DFT results

diamond cubic Si, substitutional Cl dopant, most favourable atomic arrangement for each defect charge
functional: HSE06
defect relaxation volume for q = 0: 12.2 Å^3
minimum dE_f/dε over defect orientations for biaxial tensile strain in the (001) plane, charge state 0: -96 meV/%
max. slope of formation energy vs. (001) biaxial tensile strain across orientational variants of the defect, charge 0: -91 meV/%
strain derivative of the defect formation energy for uniaxial stress along [110] (tensile strain positive), charge state 0, minimum over defect orientations: -62 meV/%
highest slope of formation energy vs. tensile strain among defect orientations, uniaxial stress along [110], charge 0: -28 meV/%

O interstitial at the asymmetric Σ33 (-2 -13 5)/(-3 -3 2) grain boundary in bcc Mo (misorientation angle 33.6°), stability rank 18 (of 90 sites, from the most stable down) by ML interatomic potential, 0.72 solute atoms per nm² of area
functional: r2SCAN + Landauer transport
remark: this method missed its lab check on pure metals' clean boundaries
solute-induced increase in specific grain boundary resistance: 0.051 fΩ m²
RA product: 0.889 fΩ m²
average reflection probability R for electrons incident from the (-2 -13 5) grain: 52.3 %
average reflection probability R for electrons incident from the (-3 -3 2) grain: 51.6 %
specific Landauer conductance (per unit area): 0.5838 ×10¹⁵ S/m²

parallel H-MoTe2 homobilayer along the lateral displacement pathway from AbA BcB to AbA CaC, at 4 GPa vertical pressure, sites listed from the bottom up, capitals for anions
functional: optB86b-vdW
remark: not checked against measurements
lattice constant (fixed at the monolayer value): 3.518 angstrom
change in the electrostatic potential rise from the vacuum below to the vacuum above: 204.8 mV
switchable 2D polarisation (half the magnitude of the change in vertical dipole per unit area): 0.907 pC/m
single-layer 2D elastic constant C11: 89.4 N/m
single-layer 2D elastic constant C12: 19.7 N/m

scandium-doped AlN, hexagonal BN-like polymorph with planarity enforced, 50% cation-site doping, 0 GPa, Al24Sc24N48 quasirandom supercell, single configuration
functional: r2SCAN+rVV10
unit-cell dimension a: 3.498 angstrom
lattice parameter c: 4.344 angstrom

Ga2O3 (amorphous), one H2 molecule, bottleneck of one cell, ring = 4 Ga + 4 O, d(bottleneck center–nearest atom) = 1.98 Å in the unperturbed host, guest–host d_min = 1.89 Å for H···O
functional: r2SCAN+rVV10
remark: a learned potential made the glass; for the intact gas, which may also react with the glass
jump length across the barrier: 4.3 angstrom
maximum net host-atom displacement Δr_max for the jump: 0.5 angstrom
single-jump E_a from the less stable side (coarser settings): 0.65 eV
activation energy for that single hop out of the deeper well (coarser computational settings): 0.96 eV

reaction 5 Al(CH3)3(g) + TiF4(g) → TiAl(s) + 4 Al(CH3)2F(g) + 7 CH3(g)
functional: rev-vdW-DF2
remark: this method missed its lab check, putting depositions too far uphill
ΔE_el for the reaction: 11.66 eV
Gibbs free energy change at 200 °C for gaseous reactants and products each at 1 bar: 7.81 eV
Gibbs free energy change at 300 °C for gaseous reactants and products each at 1 bar: 7.13 eV
Gibbs free energy change at 400 °C for gaseous reactants and products each at 1 bar: 6.45 eV

interstitial O in amorphous In-Zn-O with an In/Zn atomic ratio of 1/1, charge 0, as a peroxide ion, with O bonded to Zn at 2.01 Å, Zn at 2.09 Å, In at 2.22 Å, and O bonded to In at 2.15 Å, In at 2.46 Å
functional: r2SCAN
remark: a learned potential made the glass
r(O–O): 1.483 angstrom
largest harmonic vibrational wavenumber with only the defect atoms free to move: 855 cm⁻¹
mean Bader atomic charge Q_B of the specified O atoms: -0.71 e

3.12 cat.% Y + 3.12 cat.% Ga co-doped tetragonal ZrO2 (P42/nmc) with compensating O vacancies on 1.56% of O sites, 0 GPa, Zr30YGaO63 quasirandom supercell, single configuration
functional: r2SCAN
remark: the same calculation in r2SCAN+rVV10 missed its lab check
mean static k value at fixed strain: 45.9
lowest eigenvalue of the clamped static dielectric tensor: 19.6
intermediate principal static dielectric constant (strain-clamped): 56.6
maximum principal static dielectric constant, strain-clamped: 61.5

gaseous AuCl(N2), name: chloro(dinitrogen)gold
functional: B2GP-PLYP-D3(BJ)//ωB97X-D3(BJ)
remark: not checked against measurements
vertical ionization energy: 10.16 eV
AIE: 10.16 eV
vertical electron affinity: 0.02 eV
AEA to a weakly bound anionic complex of fragments: 0.93 eV
VDE (fragmented anion, loosely held together): 2.42 eV

gaseous Si2Br6, name: hexabromodisilane
functional: binary-encounter-Bethe (BEB) theory on Hartree-Fock orbitals with an ωB97M-V threshold
remark: not checked against measurements
maximum total EI cross section: 27.4 Å²
peak position of the electron-impact ionization cross section: 64 eV

Ru(CH3)Cl3* + H* → RuCl3* + CH4* step on the (0001) surface of Ru
functional: harmonic transition-state theory on optB88-vdW//rev-vdW-DF2
remark: the same calculation in rev-vdW-DF2 missed its lab check on barriers; the saddle is only one stage's, and another may be higher; DFT didn't follow the whole path
200 °C forward rate constant per site at unit coverages, log10(k/s⁻¹): 6.6
300 °C forward rate constant per site at unit coverages, log10(k/s⁻¹): 7.8
400 °C forward rate constant per site at unit coverages, log10(k/s⁻¹): 8.7
log10 of the reverse rate constant in s⁻¹ at 300 °C, per site at unit coverages: 8.1

pair of neutral La and Tl atoms in vacuum, state: lowest found, energy reference: free atoms
functional: scalar-relativistic CCSD(T)
remark: not checked against measurements
interatomic potential energy U(r) at r = 1.1 Å: 241.5 eV

a-In2O3, O atom (bonded to 4 In; 2.75 Å from the defect) at interstitial H (charge +1; as a hydroxyl; nearest metals In at 2.5 Å, In at 2.5 Å, In at 2.7 Å, In at 2.8 Å and In at 2.9 Å)
functional: r2SCAN
remark: such values missed their lab check; a learned potential made the glass
¹⁷O NMR quadrupolar coupling parameter C_Q: -2.09 MHz
η (EFG): 0.73

gas-phase ligand-exchange reaction Al(CH3)2Cl + SiH3N(CH3)2 → Al(N(CH3)2)(CH3)2 + SiH3Cl
functional: collision-limit rate theory on PW6B95-D3(BJ)//ωB97X-D3(BJ)
remark: not checked against measurements; no saddle was found, and the real rate may be far lower
upper-bound log₁₀[k_∞(100 °C)/(cm³ molec⁻¹ s⁻¹)]: -15.4
upper-bound log₁₀[k_∞(200 °C)/(cm³ molec⁻¹ s⁻¹)]: -14.4
upper-bound log₁₀[k_∞(300 °C)/(cm³ molec⁻¹ s⁻¹)]: -13.7
upper-bound log₁₀[k_∞(400 °C)/(cm³ molec⁻¹ s⁻¹)]: -13.2

dissociative electron attachment to gas-phase RuOCl3 yielding Cl⁻ and RuOCl2
functional: r2SCAN-D4//ωB97X-D3(BJ)
remark: not checked against measurements; a ground state's spin is unsure
0 K thermochemical limit for the reaction: -0.88 eV

gaseous WHCl, name: chlorohydridotungsten
functional: ωB97M-V//ωB97X-D3(BJ)
spin multiplicity of the ground state: 5

a-Si3N4 with 4.3 NH2/nm² and 4.3 NH/nm², reaction N-H* + GeCl4 → N-GeCl3* + HCl, 1.16 nm² supercell
functional: r2SCAN+rVV10
remark: this method missed its lab check on barriers; its edge-sharing tetrahedra may be unusually reactive; one patch of a glass that a learned potential made; the slab has a lower form
ΔE_TS (vs. separated reactants): -0.38 eV

gas-phase B2(OH)4 fragmentation yielding HOBB(OH)2 and OH, parent molecule: tetrahydroxydiboron
functional: r2SCAN-D4//ωB97X-D3(BJ)
remark: not checked against measurements
bond dissociation energy at 0 K: 6.06 eV

bare Cu(111), reaction [C8H17S]* + HfCl4 → Cl* + [C8H17S]HfCl3 at a full inhibitor layer of 1-octanethiol (bound by OctSH → C8H17S* + ½ H2; 6.1 per nm²), less one molecule per cell,, 1.48 nm² cell
functional: rev-vdW-DF2//r2SCAN+rVV10
remark: not checked against measurements; from a constrained structure, not a true saddle; the products lie above the transition state; the top may be a constrained point on the way into the layer
ΔE_TS (vs. separated reactants): 1.06 eV

amorphous In-Ga-Zn-O (In:Ga:Zn = 1:2:1), Zn atom (neighbours O at 1.92, 1.95 and 1.99 Å; H at 1.73 Å; nearest metal Zn at 2.98 Å; 1.73 Å from the defect) at an O vacancy holding one H (charge -1; as H on metal; the missing O was bonded to 1 In, 2 Ga and 1 Zn; nearest metals Zn at 1.8 Å, In at 2.2 Å, Ga at 2.4 Å, Ga at 3.1 Å and Zn at 3.4 Å)
functional: LAK on r2SCAN geometries
remark: such values missed their lab check; a learned potential made the glass; it may ionize in a larger cell; metals trap two of the electrons, and in HSE06 such forms are almost never as stable as charge +1
zinc-67 quadrupolar coupling C_Q: -18.2 MHz
η (EFG): 0.57

α-cristobalite SiO2(101) with 4.9 single silanols per nm², reaction O-Hf(OiPr)3* + H2O → O-Hf(OH)(OiPr)2* + iPrOH (co-reactant's ligand exchange; following O-H* + Hf(OiPr)4 → O-Hf(OiPr)3* + iPrOH; the grafted Hf is bonded to one O and one OH of the surface), 1.63 nm² cell
functional: r2SCAN+rVV10
remark: the reference surface relaxed to a lower form
new Hf-O bond length in the product: 2.03 angstrom

uncharged aqueous species [Sr(C4H4O6)(H2O)7], capped square antiprismatic, singlet, ligand bound by 2 carboxyl O, protonated at alcohol O ×2; ligand, in any protonation state: L-tartrate
functional: ωB97M-V/SMD//B3LYP-D4 with no outer waters
intrinsic atomic orbital partial charge on strontium: 1.77 e
intrinsic atomic orbital charge on the L-tartrate ligand: -1.74 e
mean IAO partial charge on the H₂O ligands: 0.00 e
charge of the most positive hydrogen atom in the intrinsic atomic orbital basis: 0.421 e

dimerized Si0.5Ge0.5(100) (2×1) precovered with one H per dimer atom and loaded with an additional 3.3 HF per nm², recoil ejection of GeH2 from the surface, GeH2 launched as a whole with 6.368 eV along the outward normal, its Ge having 2 bonds to surface Si and lying 3.16 Å below the outermost atom, 1.22 nm² surface cell, T = 0 K, single trajectory
functional: r2SCAN molecular dynamics
upward displacement of the GeH2 after 13.3 fs: 0.53 angstrom
upward displacement of the GeH2 after 28.3 fs: 1.04 angstrom
upward displacement of the GeH2 after 46.3 fs: 1.53 angstrom
upward displacement of the GeH2 after 74.8 fs: 2.01 angstrom
upward displacement of the GeH2 after 141.7 fs: 2.5 angstrom
upward displacement of the GeH2 after 222.34 fs: 3 angstrom

the gas-phase dissociative ionization e⁻ + FeF2(CO)3 → FeF(CO)3 + F⁺ + 2 e⁻
functional: ωB97M-V//ωB97X-D3(BJ)
remark: not checked against measurements; far from the other functionals; a ground state's spin is unsure
0 K thermochemical limit for the reaction: 21.66 eV